| Compound | Space group | System | Theory | Remark | Result |
|---|---|---|---|---|---|
| Fe2 Si2 Zr1 | No. 139 | (103) surface, non-spin-polarized | r2SCAN | - | specific surface energy 2.13 J m⁻² |
| LaMoO4 | C2/c | - | r2SCAN | - | G-modulus 52 GPa; Young's modulus 137 GPa |
| Ag1 Cd1 Cu1 Se4 Sn1 | No. 82 | - | r2SCAN | - | average volume per atom 26.2 Å³ per atom |
| CsCrV2O7 | P2/c | - | r2SCAN+rVV10 | - | G-modulus 46 GPa; Young's modulus 115 GPa |
| Ge1 O48 Si16 W7 | No. 5 | - | r2SCAN+U | the magnetic order is undecided | largest atom-resolved magnetic moment 0.92 μB; magnetic polarization J 0.19 T; energetic preference for ferromagnetism over the lowest-lying alternative ordering 0.0 meV per magnetic atom |
| Al3 Ga1 N4 | No. 6 | Cr replacing Ga (Cr_Ga) | the study of a defect (r2SCAN, along one configuration coordinate) | - | full width at half-maximum (FWHM) of the defect-related PL band at room temperature 0.60 eV; Huang–Rhys parameter S of the defect center 9.0 |
| C2 Nb2 V1 | No. 166 | - | r2SCAN | - | average volume per atom 12.0 Å³ per atom |
| FeNi4Zn3 | P4/mmm | (103) surface | r2SCAN | - | E_vac − EF 4.63 eV |
| Na4PbO4 | P-1 | - | r2SCAN | - | bulk elastic modulus 50 GPa |
| Ca16 Ge15 O48 Sb1 | No. 2 | - | r2SCANh | - | theoretical density 5.20 g/cm3; formation energy with respect to competing phases 84 meV per atom |
| O6 Sb1 Y3 | No. 148 | - | HSE06 | - | calculated minimum vertical gap between the valence and conduction bands 3.13 eV; calculated band gap including spin-orbit coupling 3.05 eV |
| Bi2 Ca3 O1 | No. 55 | - | HSE06 | - | calculated E_gap 0.00 eV |